With PBEsol, we obtain for Si substituting for Ti at the coincidence interface of C54 TiSi2(001) with N-terminated wurtzite AlN(000-1) (one antisite atom per 0.79 nm², matched at 4:9 surface cells, rotated by 0.1°, AlN strained by 2.5% and 1.9%, with a the shortest axis and c the longest) (remark: the same calculation in r2SCAN missed its lab check; an idealized interface, with no sites tried inside the AlN; the fracture surfaces are metastable; may depend strongly on the coverage; the conductor would break within itself first; includes a transfer of charge that parted faces wouldn't have) a Rice-Wang change in the work of separation per antisite atom (negative if embrittling) (antisite atom on the AlN fracture surface) of -4.49 eV.